When Co(CO)3(NO) adsorbed on the mixed aluminum/cobalt-terminated (110) face of CoAl already covered with 4.4 CO species per square nanometer (surface cell area 0.91 nm²) is calculated with rev-vdW-DF2, the shortest bond from adsorbate N to surface Al is 2.39 Å, the longest Co-C bond length within the adsorbate is 1.89 Å, the longest C-O bond length within the adsorbate is 1.25 Å, the Co-N bond length within the adsorbate is 1.84 Å and the N-O bond length within the adsorbate is 1.28 Å. When vacancy-mediated migration of Cd in W (space group Pm-3n) (W-site substitutional–vacancy pair, vacancy also on the W site) is calculated with RPBE on r2SCAN geometries (remark: not checked against measurements), the migration barrier (in all three dimensions) is 3.07 eV, the top of the highest hop in which the guest moves (above the lowest guest-vacancy pair) is 1.47 eV and the solute-vacancy binding energy (positive if they attract) is 0.67 eV. When NH2NH adsorbed on Mo(110) precovered with 1.1 PhMe per nm² (surface cell area 1.75 nm²) is calculated with rev-vdW-DF2, the net Bader charge on the adsorbate is -0.52 e, the work function change on adsorption is -0.38 eV and the highest harmonic wavenumber of the adsorbate is 3337 cm-1. When an O monovacancy neighboring substitutional Nb on the Zr site (V(O)–Nb(Zr)) in m-ZrO2 (charge -2, spin 1/2, on the O site with 4 Zr at a mean 2.21 Å, about C1 symmetry, nucleus: O with 2 Zr at 1.99 to 2.08 Å and 1 Nb at 2.32 Å, 2.32 Å from the atom with the most spin) is calculated with r2SCAN on HSE06 geometries, the quadrupole coupling eQVzz/h of ¹⁷O is -0.62 MHz and the net spin on the atom (in its Voronoi cell) is 0.015 electrons.